{"compound": "second intermediate in the aqueous cleavage of the Si-Si bond of Si(OH)3-SiH3 (a cluster model of silicon) by water", "system": "1 further explicit water, in pure water, associative path; at this point: with the bond broken and a new group on the center", "method": "ωB97M-V/SMD//B3LYP-D4", "intrinsic atomic orbital charge on the central Si [e]": 1.96, "intrinsic atomic orbital charge on the leaving Si [e]": -0.22}
{"compound": "third transition state in the aqueous cleavage of the Si-H bond of SiH(SiH3)2-H (a cluster model of silicon) by OH⁻ with N(CH3)4⁺", "system": "3 further explicit waters, etchant at 1 mol/L, its parts already together, associative path; at this point: H transfer", "method": "ωB97M-V/SMD//B3LYP-D4", "intrinsic atomic orbital charge on the central Si [e]": 0.69, "intrinsic atomic orbital charge on the leaving H [e]": -0.44}
{"compound": "the third transition state in the aqueous cleavage of the Si-Si bond of SiH2(OH)-Si(GeH3)3 (a cluster model of SiGe) by HF", "system": "3 further explicit waters, etchant at 1 mol/L, associative path; at this point: 2 H transfers", "method": "ωB97M-V/SMD//B3LYP-D4", "intrinsic atomic orbital charge on the central Si [e]": 1.42, "intrinsic atomic orbital charge on the leaving Si [e]": -0.24}
{"compound": "third transition state in the aqueous cleavage of the Si-Si bond of Si(OH)3-SiH3 (a cluster model of silicon) by water (helped by F⁻)", "system": "3 further explicit waters, etchant at 1 mol/L, associative path; at this point: 3 H transfers", "method": "ωB97M-V/SMD//B3LYP-D4", "intrinsic atomic orbital charge on the central Si [e]": 1.92, "intrinsic atomic orbital charge on the leaving Si [e]": -0.09}
{"compound": "second transition state (TS2) on the pathway in which OH⁻ attacks SiH2(OH)-Ge(SiH3)3 (a cluster representing SiGe) in water and breaks its Si–Ge bond", "system": "3 further explicit waters, etchant at 1 mol/L, direct path with no adduct; at this point: H transfer", "method": "ωB97M-V/SMD//B3LYP-D4", "intrinsic atomic orbital charge on the central Si [e]": 1.34, "intrinsic atomic orbital charge on the leaving Ge [e]": -0.38}
{"compound": "third transition state in the aqueous cleavage of the Si-Si bond of SiH2(OH)-Si(SiH3)2GeH3 (a cluster model of SiGe) by HF", "system": "3 further explicit waters, etchant at 1 mol/L, associative path; at this point: H transfer", "method": "ωB97M-V/SMD//B3LYP-D4", "intrinsic atomic orbital charge on the central Si [e]": 1.45, "intrinsic atomic orbital charge on the leaving Si [e]": -0.40}
{"compound": "second intermediate in the aqueous cleavage of the Si-Si bond of Si(GeH3)(SiH3)(OH)-SiH3 (a cluster model of SiGe) by OH⁻", "system": "3 further explicit waters, etchant at 1 mol/L, associative path; at this point: with the bond broken and a new group on the center", "method": "ωB97M-V/SMD//B3LYP-D4", "intrinsic atomic orbital charge on the central Si [e]": 1.09, "intrinsic atomic orbital charge on the leaving Si [e]": -0.25}
{"compound": "intermediate in the aqueous cleavage of the Si-Ge bond of SiH3-GeH3 (a cluster model of SiGe) by water", "system": "3 further explicit waters, in pure water, direct path with no adduct; at this point: with the bond broken and a new group on the center", "method": "ωB97M-V/SMD//B3LYP-D4", "intrinsic atomic orbital charge on the central Si [e]": 1.03, "intrinsic atomic orbital charge on the leaving Ge [e]": -0.34, "Si-O Wiberg bond order (new bond)": 0.73}
{"compound": "third intermediate in the aqueous oxidation of the Si-Sn bond of SiF3-SnH3 (a cluster model of SiGeSn) by HO2⁻", "system": "3 further explicit waters, etchant at 1 mol/L, multistep oxidation; at this point: with the bond broken and a new group on the center", "method": "ωB97M-V/SMD//B3LYP-D4", "intrinsic atomic orbital charge on the central Si [e]": 2.04, "intrinsic atomic orbital charge on the leaving Sn [e]": -0.18}
{"compound": "second intermediate in the aqueous cleavage of the Si-Si bond of SiH2(OH)-SiH2OH (a cluster model of silicon) by HF2⁻", "system": "3 further explicit waters, etchant at 1 mol/L, associative path; at this point: with the bond broken and a new group on the center", "method": "ωB97M-V/SMD//B3LYP-D4", "intrinsic atomic orbital charge on the central Si [e]": 1.43, "intrinsic atomic orbital charge on the leaving Si [e]": 0.25, "Si-F Wiberg bond order (new bond)": 0.60}
{"compound": "third intermediate in the aqueous cleavage of the Si-Sn bond of Si(OH)3-SnH3 (a cluster model of SiGeSn) by water", "system": "3 further explicit waters, in pure water, associative path; at this point: with the bond broken and a new group on the center", "method": "ωB97M-V/SMD//B3LYP-D4", "intrinsic atomic orbital charge on the central Si [e]": 1.90, "intrinsic atomic orbital charge on the leaving Sn [e]": -0.07}
{"compound": "second intermediate in the aqueous cleavage of the Si-Si bond of Si(OH)F-Si on an edge of a ten-atom cage cut from silicon and capped with H, as on a (100) face (a cluster model of silicon) by F⁻", "system": "3 further explicit waters, etchant at 1 mol/L, associative path; at this point: with the bond broken and a new group on the center", "method": "ωB97M-V/SMD//B3LYP-D4", "intrinsic atomic orbital charge on the central Si [e]": 1.65, "intrinsic atomic orbital charge on the leaving Si [e]": -0.39}
{"compound": "third transition state for cleavage of the Si–Ge bond in the SiGe cluster model SiH2(OH)-Ge(GeH3)3 by OH⁻ in aqueous solution", "system": "3 further explicit waters, etchant at 1 mol/L, associative path; at this point: H transfer", "method": "ωB97M-V/SMD//B3LYP-D4", "intrinsic atomic orbital charge on the central Si [e]": 1.34, "intrinsic atomic orbital charge on the leaving Ge [e]": -0.23}
{"compound": "the second intermediate in the aqueous cleavage of the Si-Si bond of SiH2(OH)-Si(GeH3)3 (a cluster model of SiGe) by HF2⁻", "system": "3 further explicit waters, etchant at 1 mol/L, associative path; at this point: with the bond broken and a new group on the center", "method": "ωB97M-V/SMD//B3LYP-D4", "intrinsic atomic orbital charge on the central Si [e]": 1.44, "intrinsic atomic orbital charge on the leaving Si [e]": -0.37, "Si-F Wiberg bond order (new bond)": 0.60}
{"compound": "third transition state in the aqueous cleavage of the Si-Ge bond of SiH2(OH)-Ge(SiH3)3 (a cluster model of SiGe) by F⁻", "system": "3 further explicit waters, etchant at 1 mol/L, associative path; at this point: H transfer", "method": "ωB97M-V/SMD//B3LYP-D4", "intrinsic atomic orbital charge on the central Si [e]": 1.42, "intrinsic atomic orbital charge on the leaving Ge [e]": -0.42}
{"compound": "intermediate in the aqueous cleavage of the Si-Si bond of SiH-Si across the dimer of a nine-atom cage cut from Si(100) and capped with H (a cluster model of silicon) by water", "system": "3 further explicit waters, in pure water, direct path with no adduct; at this point: with the bond broken and a new group on the center", "method": "ωB97M-V/SMD//B3LYP-D4", "intrinsic atomic orbital charge on the central Si [e]": 0.67, "intrinsic atomic orbital charge on the leaving Si [e]": -0.39, "Si-O Wiberg bond order (new bond)": 0.71}
{"compound": "the third transition state in the aqueous cleavage of the Si-Si bond of Si(OSiH3)(SiH3)2-SiH3 (a cluster model of silicon under its native oxide) by F⁻", "system": "3 further explicit waters, etchant at 1 mol/L, associative path; at this point: 2 H transfers", "method": "ωB97M-V/SMD//B3LYP-D4", "intrinsic atomic orbital charge on the central Si [e]": 1.11, "intrinsic atomic orbital charge on the leaving Si [e]": 0.11}
{"compound": "the third transition state in the aqueous cleavage of the Si-Si bond of Si(OH)F-Si on an edge of a ten-atom cage cut from silicon and capped with H, as on a (100) face (a cluster model of silicon) by OH⁻", "system": "3 further explicit waters, etchant at 1 mol/L, associative path; at this point: H transfer", "method": "ωB97M-V/SMD//B3LYP-D4", "intrinsic atomic orbital charge on the central Si [e]": 1.61, "intrinsic atomic orbital charge on the leaving Si [e]": -0.18}